Zn2Cd4Se5Te (Cm) by PET-MAD-S 1.6 (machine-learned potential) -> volume 28 Å³/atom
Li2KSb, (010)-oriented film, around 14 Å in thickness, indices relative to the ordered structure's axes by DFT-HSE06 -> electron affinity 1.7 eV
Ca5Bi3O12 (P-62m), neutral O vacancy (3-fold site), 40-atom cell, from the pure elements by MACE-MPA-0 (machine-learned potential) -> formation energy 2.1 eV
alpha-Sn, substitutional Nb, 3.12% Nb doping by DFT-HSE06 -> density of states within about 0.4 eV of the Fermi level 0.208 states/eV per atom
HfLa2 (Immm) by DFT-HSE06 -> calculated band gap 0.0 eV
CsGeO6I (P312), neutral I self-interstitial, 27-site supercell, all Δμ = 0 relative to the elemental phases by BLYP (remark: doubtful: it includes the strain energy of another functional's geometry) -> formation energy 2.2 eV
Ga3Fe8Cr (P1), far configuration by DFT-r2SCAN (remark: doubtful) -> density of states within about 0.4 eV of the Fermi level 0.607 states/eV per atom, spin polarisation near the Fermi level -25.21 %, net spin moment of the cell 32.06 μB, largest spin moment on one atom 2.878 μB
(0 0 1)-oriented SnIn2Br2I2 surface (C2/m), 15.0 Å thick film by r2SCAN+rVV10+SOC (remark: doubtful: it includes the strain energy of another functional's geometry) -> surface energy 0.2 J/m2